- a-SiO₂ with free OH at 1.4 per nm², ligand transfer O* + COF2 → O-COF* + F*, which hands F to a top Si atom (originally bonded to 4 O), cell area 1.45 nm²: transition-state theory on r2SCAN+rVV10 (remark: not checked against measurements; one patch of a glass that a learned potential made; the site is in a strained three-membered ring; the surface is metastable, as it has a lower form) log10 of the rate of passing over the activation barrier in s⁻¹ per available site, gas reactant at 1 Torr, 150 °C -9.6, log10 of the rate of passing over the activation barrier in s⁻¹ per available site, gas reactant at 1 Torr, 250 °C -7.6, log10 of the rate of passing over the activation barrier in s⁻¹ per available site, gas reactant at 1 Torr, 350 °C -6.2, log10 of the surface reaction rate constant in s⁻¹ at 150 °C, from the adsorbed state -3.0, log10 of the surface reaction rate constant in s⁻¹ at 250 °C, from the adsorbed state -0.2, log10 of the surface reaction rate constant in s⁻¹ at 350 °C, from the adsorbed state 1.6